Q: What does HSE12s give for Ge2Pd (space group Pnnm)?
A: The calculated VBM–CBM gap is 0.00 eV.

Task: estimate the DFT-PBEsol result for AsBaBrSr (space group R3m).
Answer: mean long-wavelength refractive index 2.476